Bi2In9Sn (space group P4/mmm), (001) in-plane biaxial strain of +1% by DFT (PBEsol) -> electronic DOS in a window of about ±0.4 eV centered on the Fermi energy 0.518 states/eV per atom
CoIn3 (space group P42/mnm), -0.8% biaxial strain in the (100) plane by DFT (PBEsol) -> electronic DOS in a window of about ±0.4 eV centered on the Fermi energy 0.419 states/eV per atom, E_strain 1.339 meV per atom, average in-plane stress (tensile positive) -1.327 GPa